First-principles data

At the r²SCAN level, Li2YAsO (P4/mmm, tetragonal) shows a VB1–VB2 splitting of 0.00 eV.